Calculated properties

Calculations on cuprite Cu2O with GGA-PBE yield an elastic constant C11 of 103.5 GPa, an elastic constant C12 of 101.2 GPa and an elastic constant C44 of -6.89 GPa. Measurements on it find a C11 of 121 GPa, a C12 of 105 GPa and a C44 of 12.1 GPa (pulse-echo).